{"formula": "bare Mo(110)", "case": "surface Mo atom (bonded to 10 Mo, and to Hf of the adsorbate; 0.1 Å below the adsorbate-free surface's top heavy atom) beside intact adsorbed Hf(OiPr)4, coverage 0.65 per nm²", "xc": "RPBE ΔSCF on r2SCAN+rVV10 geometries", "remark": "its lab check passed, but had no case like this", "Mo 3d5/2 core-level binding energy (CLBE, Fermi-level reference, aligned to one measured peak) [eV]": 227.43, "Mo 3d5/2 binding energy shift relative to the substrate peak [eV]": -0.47}
{"formula": "α-cristobalite SiO2(101) with 4.9 single silanols per nm²", "case": "Mo atom (in a molecule with no bond to the surface; bonded to 4 N) of intact adsorbed Mo(NtBu)2(NMe2)2, coverage 0.61 per nm²", "xc": "HSE06 ΔSCF on r2SCAN+rVV10 geometries", "remark": "its lab check passed, but had no case like this; its calibration, in a metal, may not carry over; less sure for a transition metal in a compound", "Mo 3d5/2 binding energy (referenced to the vacuum level of the adsorbate-free surface, calibrated to one measured line) [eV]": 236.63}
{"formula": "W(110), with half a layer of O in threefold hollows (2×1)", "case": "Mo atom (in ClMoO2; bonded to 2 O and Cl, and to O and W of the surface) of the adsorbed product of the step MoO2Cl2 → MoO2Cl* + Cl*, coverage 0.88 per nm²", "xc": "PBEsol ΔSCF on r2SCAN+rVV10 geometries", "remark": "its lab check passed, but had no case like this; its calibration, in a metal, may not carry over; the product may have lower forms; less sure for a transition metal in a compound", "Mo 3d5/2 core-level binding energy (CLBE, Fermi-level reference, aligned to one measured peak) [eV]": 229.32}
{"formula": "H-terminated Si(100)-(2×1) (one H per dimer atom)", "case": "Mo atom (in Cl4HMo; bonded to H and 4 Cl) of reacted MoOCl4 (split into Cl4Mo (on H) and O (on Si)), surface coverage 0.85 nm⁻²", "xc": "r2SCAN ΔSCF on r2SCAN+rVV10 geometries", "remark": "its lab check passed, but had no case like this; its calibration, in a metal, may not carry over; other products may be lower; less sure, as electrons probably drifted into a level that the hole pulls down; about the mean of a spin-split line; less sure for a transition metal in a compound", "Mo 3d5/2 binding energy (referenced to the vacuum level of the adsorbate-free surface, calibrated to one measured line) [eV]": 235.39}
{"formula": "hydroxylated anatase TiO2(001), with 4.7 terminal OH per nm²", "case": "Mo atom (bonded to 6 F, and to O of the surface) of intact adsorbed MoF6, coverage 0.78 per nm²", "xc": "PBEsol ΔSCF on r2SCAN+rVV10 geometries", "remark": "its lab check passed, but had no case like this; the real surface's full reconstruction is left out; its calibration, in a metal, may not carry over; at best metastable, as a reacted form is lower; less sure, as electrons probably drifted into a level that the hole pulls down; functionals disagree widely; less sure for a transition metal in a compound", "Mo 3d5/2 binding energy (referenced to the vacuum level of the adsorbate-free surface, calibrated to one measured line) [eV]": 239.66}
{"formula": "bare Si0.5Ge0.5(100), with buckled dimers (p(2×2))", "case": "Mo atom (bonded to 2 O and 2 Cl, and to Ge of the surface) of intact adsorbed MoO2Cl2, coverage 0.82 per nm²", "xc": "PBEsol ΔSCF on r2SCAN+rVV10 geometries", "remark": "its lab check passed, but had no case like this; one random arrangement of the alloy; its calibration, in a metal, may not carry over; at best metastable, as a reacted form is lower; less sure, as electrons probably drifted into a level that the hole pulls down; less sure for a transition metal in a compound", "Mo 3d5/2 binding energy (referenced to the vacuum level of the adsorbate-free surface, calibrated to one measured line) [eV]": 235.02}